Simulation summary

With DFT (r2SCAN), we obtain for a Sc_Al center in Al7BN8 (Cm) (alloy with ordered site occupancy, 4b crystallographic site with 4 adjacent nitrogen atoms, 1.90 Å away on average) (remark: this charge state isn't settled) a nearest-neighbour distance dNN of Sc (neighbour: N), charge +3 of 2.00 angstrom and an off-center displacement of Sc (charge state +3) of 0.94 angstrom.